Computed values

r2SCAN run on amorphous GaZnO_x (Ga/Zn = 5/1), O atom (bonded to 3 Ga; 3.81 Å from the defect) at an O vacancy (charge +2; the missing O was bonded to 3 Ga; nearest metals Ga at 2.3 Å, Ga at 2.3 Å, Ga at 2.9 Å, Ga at 3.0 Å and Zn at 3.3 Å) (remark: such values missed their lab check; a learned potential made the glass; includes a lasting rearrangement of the glass) finished: quadrupole coupling C_Q of ¹⁷O = 6.84 MHz, field-gradient asymmetry η = 0.19
r2SCAN run on amorphous InZnO_x (In/Zn = 2/1), O atom (bonded to 4 In; 3.68 Å from the defect) at interstitial H (charge +1; as a hydroxyl; nearest metals Zn at 2.4 Å, Zn at 2.5 Å, Zn at 2.5 Å, In at 2.8 Å and Zn at 2.9 Å) (remark: such values missed their lab check; a learned potential made the glass) finished: quadrupole coupling C_Q of ¹⁷O = 2.65 MHz, field-gradient asymmetry η = 0.46
r2SCAN run on non-crystalline In–Ga–Zn oxide with [In]:[Ga]:[Zn] = 2:3:1, O atom (neighbours In at 2.08 Å (which has 5 O), Ga at 2.11 Å (5 O), In at 2.14 Å (5 O), Zn at 2.14 Å (4 O); 2.79 Å from the defect) at an O vacancy (charge +2; the missing O was bonded to 1 In, 1 Ga and 1 Zn; nearest metals Zn at 2.3 Å, In at 2.4 Å, Ga at 2.6 Å, In at 3.0 Å and In at 3.2 Å) (remark: such values missed their lab check; a learned potential made the glass; includes a lasting rearrangement of the glass) finished: quadrupole coupling C_Q of ¹⁷O = 2.13 MHz, field-gradient asymmetry η = 0.78
r²SCAN with semicore states run on amorphous InGaO_x (In/Ga = 1/5), O atom (bonded to 1 In and 2 Ga at 1.83 to 2.19 Å), quenched sample no. 5, free of defects (remark: such values missed their lab check; a learned potential made the glass) finished: quadrupole coupling C_Q of ¹⁷O = 5.33 MHz
LAK on r²SCAN geometries run on non-crystalline In–Ga–Zn oxide with [In]:[Ga]:[Zn] = 2:1:2, O atom (bonded to 1 In, 1 Ga and 1 Zn at 1.86 to 2.17 Å), quenched sample no. 5, free of defects (remark: such values missed their lab check; a learned potential made the glass) finished: quadrupole coupling C_Q of ¹⁷O = 4.06 MHz
LAK on r²SCAN geometries run on amorphous InGaO_x (In/Ga = 2/1), O atom (bonded to 2 In and 1 Ga at 1.87 to 2.29 Å), quenched sample no. 8, free of defects (remark: such values missed their lab check; a learned potential made the glass) finished: quadrupole coupling C_Q of ¹⁷O = 4.11 MHz
HSE06 on r²SCAN geometries run on amorphous GaZnO_x (Ga/Zn = 1/1), O atom (bonded to 2 Ga and 1 Zn; to 2 Ga and 2 Zn without the defect; 3.46 Å from the defect) at interstitial H (charge +1; as a hydroxyl; nearest metals Ga at 2.4 Å, Zn at 2.4 Å, Ga at 2.7 Å, Ga at 2.7 Å and Zn at 2.9 Å) (remark: such values missed their lab check; a learned potential made the glass; includes a lasting rearrangement of the glass) finished: quadrupole coupling C_Q of ¹⁷O = 5.21 MHz
LAK on r²SCAN geometries run on amorphous InGaO_x (In/Ga = 1/1), O atom (bonded to 2 In and 1 Ga; 3.39 Å from the defect) at interstitial H (charge -1; as H on metal; nearest metals In at 1.8 Å, In at 2.0 Å, Ga at 3.1 Å, Ga at 3.5 Å and Ga at 3.7 Å) (remark: such values missed their lab check; a learned potential made the glass; usually not the lowest form at this charge) finished: quadrupole coupling C_Q of ¹⁷O = 4.97 MHz